Simulation summary

Crystal & Method & Remark & Reaction threshold energy from thermochemistry at 0 K [eV] \\
\hline
gas-phase dissociative ionization e⁻ + TiCpBr2 → TiCpBr⁺ + Br + 2 e⁻ & B2GP-PLYP-D3(BJ)//ωB97X-D3(BJ) & not checked against measurements & 10.60 \\